At the LDA level, N2NbTa in P-62m (remark: doubtful: it includes the strain energy of another functional's geometry) shows a formation energy of -1.56 eV/atom.

According to PBEsol+D3(BJ), Na4O3Sn in Cc (-2.4% biaxial strain in the (100) plane) has a hole mass (harmonic mean over directions) of 2.141 m_e, an energy relative to the unstrained cell of 4.686 meV/atom and a mean in-plane stress, positive in tension of -2.115 GPa.

At the PBE level, AsKO2 in R-3m shows an electron effective mass of 0.38 m_e.

At the LDA level, Ir2CoPtAl4 in Cmmm (remark: doubtful: it includes the strain energy of another functional's geometry) shows a formation energy of -0.84 eV/atom.